DFT results

the reaction Pt(CH2)(CH3)* → Pt(CH3)* + CH2* on Pt(111) | RPBE//rev-vdW-DF2 (remark: this method puts whole depositions too far uphill) | reaction energy at infinite separation of the adsorbed species 0.43 eV
reaction cyclo[CCCHCHCHCH]* → CCHCHCHCHC* on Ru/Si-terminated CsCl-type RuSi(110) | rev-vdW-DF2 (remark: not checked against measurements) | reaction energy at infinite separation of the adsorbed species 0.52 eV
pristine W(110), reaction SiH(NMe2)3 → SiH(NMe2)2* + NMe2* (SiH(NMe2)3 = tris(dimethylamino)silane), 1.13 nm² cell | r2SCAN+rVV10 (remark: not checked against measurements) | ΔE_rxn (separated reactants → adsorbed products) -3.45 eV
amorphous HfO2 with 6.7 OH per nm², reaction O-H* + HfCl4 → O-HfCl3* + HCl at a full inhibitor layer of trimethoxy(phenyl)silane (bound by SiPh(OMe)3 + H* → SiC8H11O2* + CH4O; 2.5 per nm²), 1.19 nm² cell | ωB97M-V//r2SCAN+rVV10 (remark: not checked against measurements; one patch of a glass that a learned potential made; other bonds change too) | ΔE_rxn (separated reactants → adsorbed products) 0.00 eV | net reaction energy with reactants and products at infinite separation 0.02 eV
dissociation of adsorbed N2 into 2 adsorbed N atoms on Mo(110) at a B precoverage of 23.2 nm⁻², 1.12 nm² cell | optB88-vdW//rev-vdW-DF2 (remark: not checked against measurements) | reaction energy at infinite separation of the adsorbed species -2.27 eV
surface decomposition of SiCl2F* to SiCl2* + F* on the Si termination of Mo3Si(110) | rev-vdW-DF2 (remark: not checked against measurements) | reaction energy at infinite separation of the adsorbed species 0.32 eV
porous organosilica glass (SiCOH) with Me/Si = 2/3 (simulation cell: Si27C18O45H54), reaction Si-CH3 + HCl → Si-Cl + CH4 of one molecule with one Si-CH3 bond, at one 1.84 Å bond picked for a low product, with the attacked Si bonded to 3 O and 1 C, and the leaving C to 3 H and 1 Si at angles of 110°, 111° and 111° to the bond | r2SCAN+rVV10 (remark: this method missed its lab check on reaction energies; the glass is a bond-switching model) | energy of reaction (referenced to the free gas and pristine glass, with the byproduct desorbed to the gas phase, negative when favorable) -1.08 eV
the reaction CCH2CH2C* → CCH2CHC* + H* on Ir(111) | RPBE//rev-vdW-DF2 (remark: not checked against measurements) | reaction energy at infinite separation of the adsorbed species 0.43 eV
fluorosilicate glass (SiOF) with 7% F (modelled as Si36F8O68), reaction Si-F + NH3 → Si-NH2 + HF of one molecule with one Si-F bond, at one 1.58 Å bond picked as typical, with the attacked Si bonded to F at 1.58, O at 1.61, O at 1.61 and O at 1.61 Å, and the leaving F to 1 Si | r2SCAN+rVV10 (remark: this method missed its lab check on reaction energies; the glass is a bond-switching model) | energy of reaction (referenced to the free gas and pristine glass, with the byproduct desorbed to the gas phase, negative when favorable) 0.77 eV
amorphous Ta2O5 with 4.7 OH per nm², reaction Ru(tmm)(CO)3 → Ru(tmm)(CO)2* + CO (Ru(tmm)(CO)3 = tricarbonyl(trimethylenemethane)ruthenium), 1.27 nm² cell | rev-vdW-DF2//r2SCAN+rVV10 (remark: not checked against measurements; one patch of a glass that a learned potential made; the slab has a lower form) | ΔE_rxn (separated reactants → adsorbed products) 0.37 eV | net reaction energy with reactants and products at infinite separation 0.61 eV | byproduct desorption energy, E_des 0.23 eV
elementary step CHOH* + * → HCO* + H* on Rh(211) | rev-vdW-DF2 (remark: not checked against measurements) | reaction energy at infinite separation of the adsorbed species -0.31 eV
otherwise H-terminated Si(110), reaction SiH2(g) → SiH2* (addition to dangling bonds; the Si atom bridges the two sites) at two bonded surface atoms (bare Ge and bare Ge), 1.25 nm² cell | r2SCAN+rVV10 (remark: not checked against measurements; a structure isn't fully relaxed) | reaction energy from separated reactants to product -3.02 eV
the reaction Ti(CH3CH(CH3)O)(NH3)* → Ti(NH3)* + CH3CH(CH3)O* on N/Ti-terminated TiN(100) | optB88-vdW//rev-vdW-DF2 (remark: this method puts whole depositions too far uphill) | reaction energy at infinite separation of the adsorbed species 1.33 eV
transfer of one H atom from adsorbed cyclo[CH(SiH2)CHCHCHCH] to the surface, giving cyclo[CH(SiH)CHCHCHCH]*, on the silicon-terminated (10-12) facet of NbSi2 | RPBE//rev-vdW-DF2 (remark: not checked against measurements) | reaction energy at infinite separation of the adsorbed species -0.10 eV
the reaction Rh(C2H5)(CO)2* → Rh(CO)2* + C2H5* on Al/Rh-terminated RhAl(110) | r2SCAN+rVV10//rev-vdW-DF2 (remark: this method puts whole depositions too far uphill) | reaction energy at infinite separation of the adsorbed species -0.21 eV
SiOCH model surface of methylated a-SiO2 (2.8 Si-CH3/nm², 1.4 OH/nm²), reaction OH* + triazole → C2H2N3* + H2O (triazole = 1,2,4-triazole), 1.45 nm² cell | HSE06-D3(BJ)//r2SCAN+rVV10 (remark: not checked against measurements; one patch of a glass that a learned potential made; the slab may have a lower form) | ΔE_rxn (separated reactants → adsorbed products) 0.21 eV | net reaction energy with reactants and products at infinite separation 0.36 eV | byproduct desorption energy, E_des 0.15 eV